Simulation summary

CF2CCHC(CF2)O(ads) → CFCCHC(CF2)O(ads) + F(ads) on Al-terminated θ-phase CuAl2(001) by r2SCAN+rVV10//rev-vdW-DF2 (remark: not checked against measurements) => reaction energy at infinite separation of the adsorbed species -2.09 eV
dehydrated a-SiO2 (1.4 free OH nm⁻², strained and exposed Si), reaction HfCl4 → HfCl3* + Cl*, in-plane cell area 1.45 nm² by HSE06-D3(BJ)//r2SCAN+rVV10 (remark: not checked against measurements; one patch of a glass that a learned potential made; other bonds change too; the slab has a lower form) => energy of the adsorbed products relative to the separated reactants -2.50 eV
reaction Ta(CH3O)* + H* → Ta* + CH3OH* on N-terminated ε-TaN(10-11) by RPBE//rev-vdW-DF2 (remark: this method puts whole depositions too far uphill) => reaction energy at infinite separation of the adsorbed species 2.51 eV
splitting of Al(C2H5)2* into Al(C2H5)* + C2H5* on the mixed aluminum/iridium-terminated IrAl(110) surface by r2SCAN+rVV10//rev-vdW-DF2 (remark: this method puts whole depositions too far uphill) => reaction energy at infinite separation of the adsorbed species -0.32 eV
H/Si0.5Ge0.5(100)-(2×1) (two H per dimer, one on each atom), reaction Ge-H* + HfCl4 → Ge-Cl* + HfHCl3, in-plane cell area 1.22 nm² by r2SCAN+rVV10 (remark: not checked against measurements; one random arrangement of the alloy) => energy of the adsorbed products relative to the separated reactants 0.53 eV, reaction energy to the fully separated products, referenced to the separated reactants 1.35 eV, energy cost of desorbing the volatile by-product 0.82 eV
reaction RhO(MeCp)* → Rh(MeCp)* + O* on Rh(211) by r2SCAN+rVV10//rev-vdW-DF2 (remark: this method puts whole depositions too far uphill; the slab's lower magnetic state isn't used) => reaction energy at infinite separation of the adsorbed species -0.45 eV
step acac → CH3C(O)CHC(CH2)O + H with all species adsorbed on ruthenium (10-11), acac: acetylacetonate by optB88-vdW//rev-vdW-DF2 (remark: not checked against measurements) => reaction energy at infinite separation of the adsorbed species -0.55 eV
dissociation of adsorbed HF into adsorbed F and H on Ni/Si-terminated NiSi(111) by optB88-vdW//rev-vdW-DF2 (remark: not checked against measurements) => reaction energy at infinite separation of the adsorbed species -2.20 eV
reaction HfCl4* + Si* → HfCl3* + SiCl* on Si-terminated HfSi(210) (axes b < c < a) by r2SCAN+rVV10//rev-vdW-DF2 (remark: this method puts whole depositions too far uphill) => reaction energy at infinite separation of the adsorbed species 0.65 eV
reaction AlCpI2* → AlCpI* + I* on Al-terminated Al3Ta(110) by RPBE//rev-vdW-DF2 (remark: this method puts whole depositions too far uphill) => reaction energy at infinite separation of the adsorbed species 0.09 eV
amorphous TiO2 with 4.1 OH per nm², reaction O-[C4H12NSi]* + Ti(NMe2)4 → O-Ti(NMe2)3* + [C4H12NSi]NMe2* (Ti(NMe2)4 = tetrakis(dimethylamido)titanium) at a full inhibitor layer of bis(dimethylamino)dimethylsilane (bound by SiMe2(NMe2)2 + H* → SiC4H12N* + C2H7N; 2.0 per nm²), less one molecule per cell,, 1.46 nm² cell by optB88-vdW//r2SCAN+rVV10 (remark: not checked against measurements; one patch of a glass that a learned potential made) => energy of the adsorbed products relative to the separated reactants -1.35 eV
reaction AlH(N(CH3)2)2* → Al(N(CH3)2)2* + H* on Al/Ni-terminated NiAl(110) by RPBE//rev-vdW-DF2 (remark: this method puts whole depositions too far uphill) => reaction energy at infinite separation of the adsorbed species -0.06 eV
reaction MoCl4* + SiI3* → MoCl3* + SiClI3* on the Si-terminated Mo3Si(110) surface by rev-vdW-DF2 (remark: this method puts whole depositions too far uphill) => reaction energy at infinite separation of the adsorbed species -0.23 eV
borophosphosilicate glass (Si28B6P4O75, B:P:Si = 3:2:14), reaction Si-O + H2 → Si-H + H-O of one molecule with one Si-O bond, for one 1.61 Å Si–O bond chosen for its low-energy transition state, attacked Si coordinated by 4 O, leaving O by 2 Si, Si–O–Si angle 149° by rev-vdW-DF2 on r2SCAN+rVV10 geometries (remark: the same calculation in r2SCAN+rVV10 missed its lab check on reaction energies; the glass is a bond-switching model) => energy change on reaction, starting from the free gas and the gas-free glass (negative when favoured) 0.92 eV
Si(100)-2×1:Cl, with a single Cl on every dimer atom, reaction SnCl4 → SnCl3* + Cl* (opening one of the surface's Si-Si bonds), in-plane cell area 1.18 nm² by r2SCAN+rVV10 (remark: not checked against measurements) => energy of the adsorbed products relative to the separated reactants 1.30 eV
the reaction IrO(Cp)* → IrO* + (Cp)* on Ir(211) by rev-vdW-DF2 (remark: this method puts whole depositions too far uphill) => reaction energy at infinite separation of the adsorbed species -1.02 eV
bare (111) face of copper, reaction [C4H9S]* + HfCp(NMe2)3 → NMe2* + [C4H9S]Hf(C5H5)(NMe2)2* (HfCp(NMe2)3 = (cyclopentadienyl)tris(dimethylamido)hafnium) at a full inhibitor layer of diethyl sulfide (bound by Et2S → C4H9S* + ½ H2; 2.7 per nm²), less one molecule per cell,, in-plane cell area 1.48 nm² by r2SCAN+rVV10 (remark: not checked against measurements) => energy of the adsorbed products relative to the separated reactants 0.29 eV
reaction cyclo[CH(Si)CHCHCHCH]* → (Cp)* + Si* on Si-terminated C49-TiSi2(021) (axes a < c < b) by r2SCAN+rVV10//rev-vdW-DF2 (remark: not checked against measurements) => reaction energy at infinite separation of the adsorbed species 0.07 eV
the reaction cyclo[CCCHCHCH]* → CHCHCCCH* on Co/Si-terminated CoSi(100) precovered with 16.2 Si per nm², 1.17 nm² cell by RPBE//rev-vdW-DF2 (remark: not checked against measurements; the surface itself rearranges; the layer rearranges into a lower form than its reference; an adsorbed state may be short-lived; the layer is metastable) => reaction energy at infinite separation of the adsorbed species 1.23 eV
bare Mo(110), reaction Mo(C6H6)2 → C12H11Mo* + H* (by C-H scission) at a full inhibitor layer of acetic acid (bound by AcOH → C2H3O* + O* + ½ H2; 3.9 per nm²), less one molecule per cell,, 1.54 nm² cell by rev-vdW-DF2//r2SCAN+rVV10 (remark: not checked against measurements; a spectator ligand has slipped on or left its metal; a structure isn't fully relaxed; the inhibitors move aside, over an unknown barrier) => energy of the adsorbed products relative to the separated reactants -1.47 eV
the reaction MoI4* + Si* → MoI3* + SiI* on Si-terminated hexagonal MoSi2(10-11) by r2SCAN+rVV10//rev-vdW-DF2 (remark: this method puts whole depositions too far uphill; the surface itself rearranges) => reaction energy at infinite separation of the adsorbed species -0.21 eV
SrTiO3(001) (tetragonal phase, SrO termination, no adsorbates), etch step HCl(g) → Cl (on 2 Sr) + H (on 1 O) (HCl splitting its H-Cl bond, starting over Sr and O), 1.21 nm² slab cell by HSE06-D3(BJ)//r2SCAN+rVV10 (remark: not checked against measurements) => reaction energy from the separated reactants to the product -2.83 eV
reaction Ti(CH3CH(CH3)O)2(NH)* → Ti(CH3CH(CH3)OH)(CH3CH(CH3)O)N* on N/Ti-terminated TiN(100) by rev-vdW-DF2 (remark: this method puts whole depositions too far uphill) => reaction energy at infinite separation of the adsorbed species 1.60 eV
the reaction cyclo[CCHCHCHCHCH]* → cyclo[CCCHCHCHCH]* + H* on Si-terminated TiSi(210) (axes b < c < a) by rev-vdW-DF2 (remark: not checked against measurements) => reaction energy at infinite separation of the adsorbed species 0.36 eV
H-passivated 4H-SiC(0001) with one H atom per top-layer Si, reaction Si-H* + MoO2Cl2 → Si-MoO2Cl* + HCl, in-plane cell area 0.98 nm² by ωB97M-V//r2SCAN+rVV10 (remark: not checked against measurements; on the hexagonally stacked one of this polytype's two terraces) => energy of the adsorbed products relative to the separated reactants 0.86 eV, reaction energy to the fully separated products, referenced to the separated reactants 1.09 eV, energy cost of desorbing the volatile by-product 0.23 eV
CH3NH2(a) → CH2NH2(a) + H(a) on the Co(0001) facet by RPBE//rev-vdW-DF2 (remark: not checked against measurements) => reaction energy at infinite separation of the adsorbed species 0.44 eV
the reaction SiH* → H* + Si* on Si-terminated PtSi(011) (axes b < a < c) by optB88-vdW//rev-vdW-DF2 (remark: not checked against measurements) => reaction energy at infinite separation of the adsorbed species -0.29 eV
the reaction WO2Cl2* + SiH3* → WO2Cl* + SiH3Cl* on W(110) by RPBE//rev-vdW-DF2 (remark: this method puts whole depositions too far uphill; a pose with a barely broken bond is lower) => reaction energy at infinite separation of the adsorbed species -0.23 eV
the reaction MoH2* → MoH* + H* on Mo/N-terminated β-Mo2N(001) by optB88-vdW//rev-vdW-DF2 (remark: this method puts whole depositions too far uphill) => reaction energy at infinite separation of the adsorbed species 0.58 eV
surface step Nb(CH3NCH2)(ads) → Nb(ads) + CH3NCH2(ads) on NbSi2(10-12) with Si termination by RPBE//rev-vdW-DF2 (remark: this method puts whole depositions too far uphill; the surface itself rearranges) => reaction energy at infinite separation of the adsorbed species 0.66 eV
amorphous WO3 with 4.1 OH per nm² (a model of tungsten's native oxide), reaction O-H* + MoCl5 → O-MoCl4* + HCl at a full inhibitor layer of butylphosphonic acid (bound by BuPO3H2 + OH* → PC4H10O3* + H2O; 1.4 per nm²), 1.46 nm² cell by optB88-vdW//r2SCAN+rVV10 (remark: not checked against measurements; one patch of a glass that a learned potential made; the separated products may be too high) => reaction energy to the fully separated products, referenced to the separated reactants 0.43 eV
amorphous HfO2 with 6.7 OH per nm², reaction O-H* + Ru(cymene)(chd) → O-Ru(cymene)(chd·H)* (Ru(cymene)(chd) = (1,3-cyclohexadiene)(p-cymene)ruthenium), 1.19 nm² cell by r2SCAN+rVV10 (remark: not checked against measurements; one patch of a glass that a learned potential made) => energy of the adsorbed products relative to the separated reactants -1.09 eV